Within HSE06, Na2MnF6 (space group P-31m, no. 162) (spins alternating (10-10) planes) is found to have a computed VBM–CBM gap of 5.45 eV. Within RS-DDH, Cs2CdZnF6 (space group P4/mmm) (P4/mmm order with 67% unlike pairs) is found to have a computed VBM–CBM gap of 7.43 eV. AlS2 (space group P-1, no. 2) was studied in r²SCAN+D3(BJ), where its computed VBM–CBM gap equals 1.91 eV. ZrRuOsAl (space group F-43m) was studied in PBEsol+DMFT, where its computed VBM–CBM gap equals 0.00 eV. Cs2CuAuCl2Br4 (space group I4/mmm, no. 139) (-3% uniaxial strain along [100], other dimensions held) was studied in HSE06, where its computed VBM–CBM gap equals 1.19 eV. PbZrO3 (space group Amm2) (+1.5% uniaxial strain along [001], other dimensions held) was studied in DD-r²SCANH, where its computed VBM–CBM gap equals 4.29 eV. Within r2SCAN, KInCl3 (space group R3) is found to have a computed VBM–CBM gap of 2.50 eV. When In2Ge2O7 (C2/m) is measured, the band gap is 4.43 eV. Within HLE17, indium germanate (space group Fd-3m, no. 227) is found to have a computed VBM–CBM gap of 2.04 eV. Within TM, Sr2CaMgCl8 (space group Cmmm, no. 65) (+2% biaxial strain in the (100) plane, other dimensions held) is found to have a computed VBM–CBM gap of 4.84 eV. CdSn2O2Cl2 (space group C2/m, no. 12) was studied in DD-r²SCANH, where its computed VBM–CBM gap equals 3.53 eV. Within TPSS, YPd2Bi (space group P4/mmm) (P4/mmm order with 33% unlike pairs) is found to have a computed VBM–CBM gap of 0.00 eV. Within PBEsol, Hf6Zn4InPb (space group I4/mmm) is found to have a computed VBM–CBM gap of 0.00 eV.